First-principles data

an isolated As⁰–Hf⁰ atom pair (head-on impact, CM-frame energies, lowest electronic state obtained) was studied in scalar-relativistic PBE0 (remark: not checked against measurements; lacks spin-orbit coupling, which matters here), where its distance of closest approach r_0 at E = 1 eV equals 1.837 angstrom, its distance of closest approach r_0 at E = 3 eV equals 1.769 angstrom, its distance of closest approach r_0 at E = 10 eV equals 1.620 angstrom, its distance of closest approach r_0 at E = 30 eV equals 1.406 angstrom and its distance of closest approach r_0 at E = 100 eV equals 1.133 angstrom.
Within scalar-relativistic r2SCAN, an isolated Be⁰–Cs⁰ atom pair (head-on impact, CM-frame energies, lowest electronic state obtained) (remark: not checked against measurements) is found to have a distance of closest approach r_0 at E = 1 eV of 2.358 angstrom, a distance of closest approach r_0 at E = 3 eV of 1.931 angstrom, a distance of closest approach r_0 at E = 10 eV of 1.512 angstrom, a distance of closest approach r_0 at E = 30 eV of 1.200 angstrom, a distance of closest approach r_0 at E = 100 eV of 0.861 angstrom and a distance of closest approach r_0 at E = 300 eV of 0.606 angstrom.
Within scalar-relativistic MP2, an isolated Nb⁰–I⁰ atom pair (head-on impact, CM-frame energies, lowest electronic state obtained) (remark: not checked against measurements) is found to have a distance of closest approach r_0 at E = 1000 eV of 0.708 angstrom and a distance of closest approach r_0 at E = 3000 eV of 0.506 angstrom.
Within scalar-relativistic LDA, an isolated Cr⁰–In⁰ atom pair (head-on impact, CM-frame energies, lowest electronic state obtained) (remark: not checked against measurements) is found to have a distance of closest approach r_0 at E = 1 eV of 2.006 angstrom, a distance of closest approach r_0 at E = 3 eV of 1.869 angstrom, a distance of closest approach r_0 at E = 10 eV of 1.636 angstrom, a distance of closest approach r_0 at E = 30 eV of 1.384 angstrom, a distance of closest approach r_0 at E = 100 eV of 1.095 angstrom and a distance of closest approach r_0 at E = 300 eV of 0.834 angstrom.
Within scalar-relativistic CCSD(T), an isolated Mn⁰–Xe⁰ atom pair (head-on impact, CM-frame energies, lowest electronic state obtained) (remark: not checked against measurements) is found to have a distance of closest approach r_0 at E = 1000 eV of 0.621 angstrom.
an isolated pair of neutral Li and Ca atoms (lowest electronic state found, head-on collision, by centre-of-mass energy) was studied in scalar-relativistic PBE0 (remark: not checked against measurements), where its distance of closest approach r_0 at E = 1000 eV equals 0.248 angstrom and its distance of closest approach r_0 at E = 3000 eV equals 0.1319 angstrom.
an isolated Ga⁰–Cd⁰ atom pair (head-on impact, CM-frame energies, lowest electronic state obtained) was studied in scalar-relativistic PBE0 (remark: not checked against measurements), where its distance of closest approach r_0 at E = 1000 eV equals 0.630 angstrom and its distance of closest approach r_0 at E = 3000 eV equals 0.4551 angstrom.
Within scalar-relativistic ωB97M-V, an isolated Br⁰–Cd⁰ atom pair (head-on impact, CM-frame energies, lowest electronic state obtained) (remark: not checked against measurements) is found to have a distance of closest approach r_0 at E = 1 eV of 1.963 angstrom, a distance of closest approach r_0 at E = 3 eV of 1.857 angstrom, a distance of closest approach r_0 at E = 10 eV of 1.660 angstrom, a distance of closest approach r_0 at E = 30 eV of 1.423 angstrom, a distance of closest approach r_0 at E = 100 eV of 1.143 angstrom and a distance of closest approach r_0 at E = 300 eV of 0.908 angstrom.
an isolated pair of neutral Cu and Sn atoms (lowest electronic state found, head-on collision, by centre-of-mass energy) was studied in scalar-relativistic LDA (remark: not checked against measurements), where its distance of closest approach r_0 at E = 1 eV equals 1.790 angstrom, its distance of closest approach r_0 at E = 3 eV equals 1.711 angstrom, its distance of closest approach r_0 at E = 10 eV equals 1.551 angstrom, its distance of closest approach r_0 at E = 30 eV equals 1.344 angstrom, its distance of closest approach r_0 at E = 100 eV equals 1.096 angstrom and its distance of closest approach r_0 at E = 300 eV equals 0.864 angstrom.
Within scalar-relativistic ωB97M-V, an isolated Be⁰–Ge⁰ atom pair (head-on impact, CM-frame energies, lowest electronic state obtained) (remark: not checked against measurements) is found to have a distance of closest approach r_0 at E = 1000 eV of 0.3067 angstrom and a distance of closest approach r_0 at E = 3000 eV of 0.1855 angstrom.
Within scalar-relativistic r2SCAN, an isolated Cl⁰–Zn⁰ atom pair (head-on impact, CM-frame energies, lowest electronic state obtained) (remark: not checked against measurements) is found to have a distance of closest approach r_0 at E = 1000 eV of 0.4982 angstrom and a distance of closest approach r_0 at E = 3000 eV of 0.3309 angstrom.
Within scalar-relativistic CCSD(T), an isolated O⁰–Se⁰ atom pair (head-on impact, CM-frame energies, lowest electronic state obtained) (remark: not checked against measurements) is found to have a distance of closest approach r_0 at E = 1 eV of 1.291 angstrom, a distance of closest approach r_0 at E = 3 eV of 1.251 angstrom, a distance of closest approach r_0 at E = 10 eV of 1.158 angstrom, a distance of closest approach r_0 at E = 30 eV of 1.021 angstrom, a distance of closest approach r_0 at E = 100 eV of 0.825 angstrom and a distance of closest approach r_0 at E = 300 eV of 0.613 angstrom.